Simulation summary

At the optB86b-vdW on r²SCAN geometries level, vacancy-mediated hafnium diffusion in cubic NiSi₂ in Fm3̄m (substituting for Ni, as a complex with a vacant Ni site) (remark: not checked against measurements; the host rearranges differently round the pair and the lone vacancy; in the lowest pair an atom of Si has filled the Ni vacancy and left its own site empty) shows a solute–vacancy binding energy (positive = attractive) of 1.39 eV.
According to LAK on r²SCAN geometries, a Ga atom (bonded to 4 O at 1.81 to 1.86 Å) (the highest in coupling of 3 such) in gallium zinc oxide (amorphous, 5 Ga per 1 Zn) (defect-free, melt-quenched sample 8) (remark: such values missed their lab check; a learned potential made the glass) has a ⁷¹Ga quadrupole coupling constant (C_Q) of 10.6 MHz.
At the DD-r²SCAN level, a Ga_Hf-N_O pair in ordered Hf₀.₅Zr₀.₅O₂ in Pc (atomically ordered alloy, global-minimum geometry for each charge state q) (remark: not checked against measurements) shows a relaxation volume at charge +1, Fermi level at the top of the valence band of 3.1 Å3 and a relaxation volume of the defect with charge +1, electron chemical potential at the CBM of 5.3 Å3.
According to HSE06-D3(BJ)//r²SCAN+rVV10 with a CCSD(T) cluster correction, the etch step (*O)3Si(OH) + HF(g) → (*O)2SiF(OH) + *OH (HF breaking the Si-O back bond) on a-SiO₂ slab carrying 1.4 free OH per nm² of surface (Si center with Si-O distances of 1.62, 1.63, 1.65 and 1.66 Å before reaction, 1.66 Å bond cleaved, 1.45 nm² simulation cell) (remark: r2SCAN+rVV10 missed its lab check on barriers; one patch of a glass that a learned potential made; one site of one small amorphous model; the surface is metastable, as it has a lower form) has an activation energy from the adsorbed state of 0.95 eV.
At the r2SCAN level, a Ga atom (neighbours O at 1.84, 1.88, 1.94 and 1.94 Å; nearest metal Ga at 3.17 Å; 1.95 Å from the defect) at an O vacancy (charge +2; the missing O was bonded to 2 Ga and 2 Zn; nearest metals Ga at 2.0 Å, Zn at 2.4 Å, Ga at 2.8 Å, Zn at 2.9 Å and Zn at 3.3 Å) in a-InGaZnO (In:Ga:Zn = 1:4:1) (remark: not checked against measurements; a learned potential made the glass; without the cell's charged background, about 0.2 eV higher per unit of positive charge; with the core hole its sign may differ) shows an initial-state contribution to the Ga 1s binding energy shift from the average over Ga atoms in the defect-free film of 0.82 eV and an initial-state Ga 1s core-level binding energy shift relative to the same atom in the defect-free structure of 0.46 eV.
According to DD-r²SCAN, a Sn_In-Zn_Ga pair in CuAu-I ordered In₀.₅Ga₀.₅As in P4̄m2 (atomically ordered alloy, global-minimum geometry for each charge state q) (remark: not checked against measurements) has a relaxation volume ΔV_rel of the 0 charge state of 0.2 Å3, a slope of the defect formation energy versus biaxial strain in the (001) plane (tensile positive) for charge state 0 of -15 meV/% and a formation-energy slope versus tensile strain under uniaxial stress along [100] of the tetragonal cell, q = 0 of -8 meV/%.
According to ωB97M-V/C-PCM//B3LYP-D4, the aqueous cleavage of the Ge-Si bond of GeH3-SiH3 (a cluster model of SiGe) by NH2O⁻ (3 further explicit waters, etchant at 1 mol/L, direct path with no adduct) (remark: this method missed its lab check; the change with temperature is unreliable; ωB97M-V's barriers for Ge and SiGe are far above those from measured etch rates) has a log10 of the Eyring rate constant per bond (s⁻¹) at 80 °C and 1 M etchant of -5.9.
According to transition-state theory on r²SCAN+rVV10, a single Mn adatom on Ir(111) under 1.5% of biaxial compression (remark: not checked against measurements; only a scale, as the barrier is under 3 kT) has a k_hop per path along the easiest direction (T = 400 °C) of 1.4e+11 s⁻¹.